Ag1 In3 Sb2 Te2 in #115, point defect In_Te⁰, supercell size: 32 atoms by r2SCAN => mean radial shift ⟨Δr⟩ of the defect's first neighbours (negative if inward) 0.050 Å, maximum atomic displacement in the host lattice 0.355 Å
Hg1 Na2 Se4 Sn1(1 0 0) slab in #82, 16.8 Å thick layer by r2SCAN => valence band maximum below the vacuum level 5.91 eV
Nb1 O4 Ru1 in #109 by PBEsol => magnetic moment per atom 0.10 Bohr magnetons per atom
Ge1 Nb1 Ni1 in #62 by r2SCAN => volume per atom 14.1 A^3/atom
Pt1 Se1 in #225 by PBEsol => DOS near EF (about ±0.4 eV) 0.508 states/eV per atom
F2 Mn1 O6 S2 in #147, atomically thin sheet, 1L nanosheet by HSE06+D3(BJ) => valence band maximum below the vacuum level 7.92 eV
Au2 Ca1 In2(1 0 0) slab in #139, 4.3 Å thick layer by r2SCAN => surface energy γ 0.74 J/m²
Co1 Sn4(1 0 0) slab in #125, 6.2 Å thick layer by r2SCAN => vacuum work function 4.44 eV
Co1 P1 Sr1 Zn1 in #129, point defect V_P⁰, 32-atom simulation cell, with respect to the elemental phases by PBEsol => ΔEf 3.57 eV
C3 N1 Nb6 in #146, point defect Ge_C (site 1 of 3), substituted fraction x = 1/12 by r2SCAN => substitutional energy 3.54 eV
Hf7C3 in R-3m, neutral Hf vacancy (site 2 of 4), 30-atom cell by HISS => DOS near EF (about ±0.4 eV) 0.449 states/eV per atom
As2 Ga3 In2 N3 in #8 by r2SCAN => lattice constant a 11.95 Å, b-axis lattice constant 3.616 Å, c-axis length 8.996 Å, density 6.220 g/cm3, ⟨dNN⟩ 2.106 Å, angle between the a and c axes of the conventional cell 120.0 deg